| compound | symmetry | system | method | remark | result |
|---|---|---|---|---|---|
| pyrolusite (MnO2) | - | Sn substituting for Mn, 1 of 8 replaced | AM05 | - | density of states N(E) averaged over approximately EF ± 0.4 eV 0.240 states/eV per atom; spin polarisation near the Fermi level 6.14 %; total spin magnetic moment of the cell 2.862 μB; maximum spin magnetic moment on a single atom 2.522 μB |
| GaAl3 | C2/m | (010) surface, 5.8 Å film | DFT-PBE | - | density of states N(E) averaged over approximately EF ± 0.2 eV 0.443 states/eV per atom |
| Hg2Zn3S4Se | Imm2, No. 44 | - | DFT-PBEsol | - | min. optical phonon freq. at Γ (imag. as negative) 24.70 cm^-1 |
| NbWSe2Te2 | P-6m2, No. 187 | Sb substituting for Te, 25% Sb doping | r2SCAN+D3(BJ) | - | density of states N(E) averaged over approximately EF ± 0.4 eV 0.387 states/eV per atom |
| ZrSnGe2O8 | C222, No. 21 | - | vdW-DF-C09 | - | volume 12.7 A^3/atom |
| marcasite FeTe2(010) surface | Pnnm, No. 58 | 18.5 Å thick | DFT-r2SCAN | doubtful | electron work function 4.85 eV |
| Li4Ag8Zn3Ga | Pm-3m, No. 221 | - | DFT-PBE | doubtful: it includes the strain energy of another functional's geometry | formation energy -0.19 eV atom⁻¹ |
| HfTaSi4 | F222, No. 22 | - | WC | - | theoretical bandgap energy 0.00 eV |
| WMoO6 | Pm, No. 6 | free-standing 2D crystal, 2-layer stack | rev-vdW-DF2 | doubtful | ionization potential 7.87 eV |
| HfSe2 | - | free-standing 2D crystal | DFT-PBEsol | - | cell parameter a 3.712 angstrom; distance between the outermost atomic planes 3.147 angstrom |
| GeSiN2O | P21 | (100) surface, 9.6 Å film | r2SCAN+rVV10 | doubtful: it includes the strain energy of another functional's geometry | surface energy σ 1.94 J/m² |
| PdNb2S6 | C2/m | sheet, 2 layers | DFT-r2SCAN | - | electron work function 5.67 eV |
| Zn2STe | P3m1, No. 156 | neutral Zn vacancy (next to 3 S and 1 Te), 36-atom supercell, referenced to the pure elements | DFT-r2SCAN | doubtful: it includes the strain energy of another functional's geometry | defect formation energy 2.08 eV |
| LiOH | - | neutral H vacancy in a sheet, 24-atom supercell | SCAN | - | total spin magnetic moment of the cell 1 μB; maximum spin magnetic moment on a single atom 0.732 μB |
| cubic Cs2ZrI6 | - | - | DFT-r2SCAN | - | theoretical bandgap energy 2.10 eV |
| InN(110) surface | F-43m, No. 216 | 16.1 Å thick | DFT-r2SCAN | - | ionization potential 5.28 eV |